DFT results

With DFT (LDA), we obtain for a substitutional tin impurity at the aluminum site (Sn_Al) in L21 Co2FeAl (on 1 of 8 sublattice sites) (remark: doubtful: it includes the strain energy of another functional's geometry) a substitutional energy of 1.5 eV. Calculations on Mg2LaAu4Zn (R-3m) with DFT-PBEsol yield a wavenumber of the lowest-lying optical phonon at the Brillouin zone centre (negative if imaginary) of 44.09 cm⁻¹. With HSEsol, we obtain for a substitutional platinum impurity at the vanadium site (Pt_V) in corundum-type V2O3 (on 1 of 16 sublattice sites) a density of states within about 0.4 eV of the Fermi energy of 0.195 states/eV per atom, a spin polarization near EF of 71.41 %, a total spin magnetic moment of the cell of 27 μB and a largest atomic spin magnetic moment of 1.639 μB. Calculations on a substitutional gold impurity at the tin site (Au_Sn) in Ti3Sn (Pm-3m) (on 1 of 8 sublattice sites) with DFT (r2SCAN) yield a density of states within about 0.4 eV of the Fermi energy of 1.312 states/eV per atom. With DFT-PBEsol, we obtain for Hf2Zn3Al3 (Pmmm) a density of states within about 0.4 eV of the Fermi energy of 0.278 states/eV per atom. Calculations on Ni2Pd4AgBi (P4/mmm) with DFT-PBEsol yield a magnetization M of 0.1 Bohr magnetons per atom. With DFT-PBEsol, we obtain for a neutral palladium-on-yttrium antisite defect (Pd_Y) in LaYPd2 (P4/mmm) (32 atoms per supercell, pure elements as reference) (remark: doubtful) a ΔEf of 0.9 eV. Calculations on a neutral Li interstitial in CuGaSiSe4 (I-4) (35-atom cell, from the pure elements) with GAM yield a ΔEf of -0.1 eV. With DFT (r2SCAN), we obtain for Ga3Al2AsP3Sb (C2) a volume per atom of 22 Å3/atom. Calculations on Ta3WMo2 (P4/mmm) with vdW-DF (remark: doubtful: it includes the strain energy of another functional's geometry) yield a ΔEf of -0.1 eV/atom. Calculations on a neutral missing bismuth atom (v_Bi) in Na3Sr2CaSb2Bi (Amm2) (36-atom simulation cell) with vdW-DF2 (remark: doubtful: the moment doesn't fit the electron count, so bands are partly filled on this k-mesh) yield a total spin magnetic moment of the cell of 0.891 μB and a largest atomic spin magnetic moment of 0.040 μB. With hybrid DFT (HSE06), we obtain for Li2CuAgO4 (Pmm2) (remark: doubtful: it includes the strain energy of another functional's geometry) a ΔEf of -0.7 eV/atom. With DFT (r2SCAN), we obtain for ZrMnGe2 (P4/nmm) (remark: doubtful: the run may have ended in a false, metastable or unconverged electronic or spin state) a lattice constant a of 3.755 Å and a unit-cell edge length c of 9.535 Å. With hybrid DFT (HSE06), we obtain for SrMgPtGa2 (100) (Imm2) (film 8.7 angstroms in thickness) a work function φ of 3.6 eV. Calculations on MnCo3B2 (Fmm2) with hybrid DFT (HSE06) (remark: doubtful: it includes the strain energy of another functional's geometry) yield a ΔEf of -0.2 eV/atom. Calculations on Rb2IBrF2 (Cmcm) with SevenNet-l3i5 (machine-learned potential) yield a volume per atom of 30 Å3/atom. Calculations on GeSeTe (I212121) with HLE16 (remark: doubtful) yield a directional harmonic mean hole mass ⟨1/mh*⟩⁻¹ of 2.006 m₀. With hybrid DFT (HSE06), we obtain for the (110) surface of NbRh2Al (P4/mmm) (8.1 Å film) (remark: doubtful: it includes the strain energy of another functional's geometry) a surface formation energy of 2.5 J/m2. With DFT (r2SCAN), we obtain for a neutral aluminum-on-nickel antisite defect (Al_Ni) in NiAl12 (Im-3) (52-atom simulation cell) a density of states within about 0.4 eV of the Fermi energy of 0.354 states/eV per atom. Calculations on RuAl2 (Fddd) with DFT-PBEsol yield a ΔEf of -0.7 eV/atom. With r2SCAN+SOC, we obtain for a neutral native tellurium interstitial (Te_i) in Sc3Sb2Te (P63/mmc) (48-atom simulation cell) a density of states within about 0.4 eV of the Fermi energy of 0.403 states/eV per atom. With MACE-MPA-0+D3(BJ) (machine-learned potential), we obtain for MnS2O6F2 (P-3) a volume per atom of 16 Å3/atom. Calculations on a neutral native cesium interstitial (Cs_i) in Cs5HF4 (I4/m) (30 atoms per supercell, pure elements as reference) with DFT (LDA) (remark: doubtful: it includes the strain energy of another functional's geometry) yield a ΔEf of 2.8 eV. Calculations on Si substituting for O (site 3 of 5) in monoclinic Y2O3 (C2/m) (1 in 27) with hybrid DFT (HSE06) yield a lattice constant a of 14.18 Å, a unit-cell parameter b of 3.480 Å, a unit-cell edge length c of 8.668 Å and a volume change per atom of 3.050 %.